Computed values

- AlIn2N3 in P-3m1, no. 164, uniaxial [0001] strain of -1.2%: revPBE hole effective mass (harmonic mean over directions) 0.689 m0
- BeTe in F-43m, +2% uniaxial strain along [111], other dimensions held: RPBE+D3 hole effective mass (harmonic mean over directions) 0.277 m0
- Li8SeS3 in Pm-3m, no. 221: DFT (PBEsol) hole effective mass (harmonic mean over directions) 0.656 m0, G_VRH 31.71 GPa, E_VRH 75.45 GPa, ω_max(Γ) of the simulation cell 504.7 cm⁻¹, formation energy referenced to the Fm-3m phases of Li2S and Li2Se 5.025 meV/atom, ν_H 0.190
- stishovite (SiO2) in P42/mnm, no. 136, pressure: 16 GPa: DFT (PBEsol) hole effective mass (harmonic mean over directions) 1.174 m0, G_VRH 226.5 GPa, E_VRH 563.8 GPa, elastic stiffness coefficient c11 502.8 GPa, elastic stiffness coefficient c12 309.5 GPa; vs experimental value: SiO2 (stishovite (rutile structure), P42/mnm) at ambient pressure: C11 453 GPa (298 K), C12 211 GPa (298 K); SiO2 (stishovite, P42/mnm): Young's modulus 536.16 GPa (298 K, isotropic aggregate average from single-crystal elastic constants); SiO2 (stishovite, P42/mnm) at ambient pressure: shear modulus 217 GPa
- PbSr3Se4 in Pm-3m, no. 221: DFT (PBEsol) hole effective mass (harmonic mean over directions) 0.147 m0, G_VRH 27.54 GPa, E_VRH 69.08 GPa, ω_max(Γ) of the simulation cell 151.6 cm⁻¹, ν_H 0.254, polycrystalline P-wave velocity 3.885 km/s
- rock-salt SrO in Fm-3m: WC hole effective mass (harmonic mean over directions) 0.825 m0
- calcite CaCO3, pressure: 10 GPa: DFT (r2SCAN) hole effective mass (harmonic mean over directions) 2.429 m0
- zinc blende CdSe, +0.5% (001) biaxial strain: DFT (PBE) hole effective mass (harmonic mean over directions) 0.155 m0, elastic strain energy 0.176 meV/atom, average in-plane stress (tensile positive) 0.187 GPa; vs experimental value: unstrained CdSe (P63mc): hole mass 0.6 m_e
- YScGaN3 in P3m1: DFT (PBEsol) hole effective mass (harmonic mean over directions) 0.629 m0, G_VRH 79.94 GPa, E_VRH 210.9 GPa, elastic stiffness coefficient c11 347.2 GPa, elastic stiffness coefficient c12 140.1 GPa
- Y2AsPO8 in I-4m2: DFT (PBE) hole effective mass (harmonic mean over directions) 3.727 m0, formation energy referenced to the I41/amd phases of YPO4 and YAsO4 5.563 meV/atom
- zinc-blende SiGe in F-43m, -0.5% biaxial strain in the (001) plane: GLLB-SC hole effective mass (harmonic mean over directions) 0.169 m0
- Ge2STe in R3m: PBE+rVV10L hole effective mass (harmonic mean over directions) 0.213 m0